First-principles data

crystal & case & method & remark & result \\
\hline
an O vacancy near the interface of amorphous SiO2 on amorphous InGaZnO4 & 2.2 Å into the amorphous InGaZnO4 from interface 1, at a site bonded to 1 Ga + 1 In + 1 Zn & r²SCAN & one site in one model; a metastable level in HSE06; the glass itself may hold the carrier; the same calculation in HSE06 missed its lab check & +1/0 CTL referenced to the VBM of amorphous InGaZnO$_4$ 0.99 eV \\
2H-WSe$_2$ & titanium in an interstitial position & HSE & a lower state may be missing; a less sure level; less sure for a partly filled d or f shell; this method missed its lab check & (2+/+) level relative to the valence band maximum 1.09 eV; (2+/+) level's depth below the conduction band minimum 0.43 eV \\
yttrium-doped wurtzite AlN (8.33% of cation sites) with dopants only in alternate basal planes & stress-free, Al44Y4N48 cell, uniform polarization reversal through the layered hexagonal structure & GGA-PBEsol & the same calculation in r2SCAN+rVV10 missed its lab check; real films switch at far lower fields & intrinsic coercive field for forward switching, from the steepest slope of the energy path 26.8 MV/cm; intrinsic switching field from the maximum slope of the energy path, backward 26.9 MV/cm \\
intermediate complex in the ligand exchange SnCl$_2$ + Al(CH$_3$)$_3$ → Sn(CH$_3$)Cl + Al(CH$_3$)$_2$Cl in the gas phase & singlet, with both the old and the new bonds & ωB97X-D3(BJ) & - & Al-Cl internuclear distance for the bond formed in going from reactants to products 2.30 angstrom; MBO of the Al–Cl bond that forms in the reaction 0.61 \\